CaOsRuO6 (P312), on the lattice of SrOsRuO6 | evGW0@r2SCAN | calculated minimum direct band gap 0.468 eV